Computed values

TmMg(110)/TiO₂(110) [P4₂/mnm] interface by r2SCAN+rVV10 -> shortest film–substrate distance 2.11 angstrom, interface dipole -1.18 eV
Be(0001)/Ge₂Sb₂Te₅(0001) interface by r2SCAN+rVV10 -> shortest film–substrate distance 2.64 angstrom, interface dipole 0.92 eV
F_i at the C49-TiSi₂(131)/Si(111) interface, 2D concentration of 0.65×10¹⁴ atoms per cm² by DFT-r2SCAN (remark: another sort of site lies lower; an idealized interface; this method failed its lab check) -> ΔE_seg (bulk Si → interface) -1.29 eV, segregation energy E_seg referenced to C49-TiSi₂ bulk (negative = favors interface) -3.57 eV, change in n-type Schottky barrier height (doped − undoped) -0.05 eV
Sb(01-12)/SnS monolayer contact by r2SCAN+rVV10 with HSE06 band edges (remark: this method failed a lab check: a barrier's change between two contacts, against spectra) -> n-SBH 1.026 eV, p-SBH 1.111 eV
YZn(111)/SmSI(0001) interface by r2SCAN+rVV10 -> shortest film–substrate distance 3.12 angstrom, interface dipole -0.98 eV
Ti₂GaC(0001)/BiOI(001) interface by r2SCAN+rVV10 (remark: this method failed a lab check: work of separation) -> interfacial work of separation 1.17 J m-2
ScAl₃(110) contact on CuGaTe₂(110) by r2SCAN+rVV10 with HSE06 band edges (remark: this method failed a lab check: a barrier's change between two metals on one substrate) -> n-SBH 0.82 eV, p-SBH 0.38 eV
Cu contact to N-terminated diamond(110) by r2SCAN with HSE06 band edges (remark: this method failed its lab check) -> n-SBH 2.54 eV, p-SBH 2.75 eV
SrS₂(112)/tetragonal GeO₂(100) interface by r2SCAN+rVV10 -> interfacial work of separation 0.81 J m-2, shortest film–substrate distance 2.38 angstrom, interface dipole -1.65 eV
Sb₂S₃(100)/ZrCoBi(110) interface by r2SCAN+rVV10 with HSE06 band edges -> valence band offset of Sb₂S₃ with respect to ZrCoBi -0.51 eV, conduction band offset of Sb₂S₃ with respect to ZrCoBi -0.02 eV
MgF₂(110)/hexagonal BN(0001) interface by r2SCAN+rVV10 -> interfacial work of separation 0.26 J m-2, shortest film–substrate distance 2.69 angstrom, interface dipole -0.09 eV
Ru(0001) on MoO3(100) (molybdite structure) by r2SCAN+rVV10 -> interlayer distance at the interface 1.94 angstrom
bilayer of YOCl by r2SCAN+rVV10 (remark: this method failed a lab check: normal stiffness) -> normal stiffness 42.3 GPa/nm
Au3In on diamond(001) by DFT-r2SCAN -> interface energy E_int 4.42 J m-2
WB₂(0001) contact on cubic C(100) by r2SCAN+rVV10 with HSE06 band edges (remark: this method failed a lab check: a barrier's change between two metals on one substrate) -> n-SBH 3.99 eV, p-SBH 1.31 eV
α-FeSi₂ contact to Si(001), with Sc segregated at the interface by r2SCAN with HSE06 band edges (remark: this method failed its lab check) -> n-SBH 0.53 eV, p-SBH 0.59 eV